DFT results

When BiFS [#186] is calculated with PBEsol+SOC, the ΔE_f is -1.19 eV atom⁻¹.